First-principles data

1. ScPtCu (Cmcm): r2SCAN Cu–Cu nearest-neighbor distance 2.66 Å, closest Sc–Pt contact distance 2.66 Å
2. Mg2Cr2O7 (P-1): r2SCAN+U closest Cr–O contact distance 1.59 Å, closest Mg–O contact distance 1.95 Å